DFT results

Sr2TiSnO6 (I4/m), +1.5% uniaxial strain along [001], other dimensions held by DFT (PBEsol) => energy relative to the unstrained structure 2.427 meV/atom, axial stress under uniaxial loading (tensile positive) 4.431 GPa